Computed values

(010) Mo3Ti surface [Cmmm, no. 65], 9.0 Å thick; HSEsol; theoretical band gap 0.0 eV